First-principles data

tetragonal V3Pb4O10 (No. 139) was studied in DFT-PBEsol (remark: doubtful), where its atomic volume equals 12.2 Å^3/atom.
Within DFT-PBEsol, tetragonal CoMgGe (No. 129) is found to have an atomic volume of 15.1 Å^3/atom.
Within PET-OMAD-S (machine-learned potential), monoclinic Mg2Cd4SeTe5 (No. 8) is found to have an atomic volume of 32.8 Å^3/atom.
tetragonal ordered Ge0.9Sn0.1 (No. 82) was studied in GFN1-xTB (tight binding), where its atomic volume equals 24.9 Å^3/atom.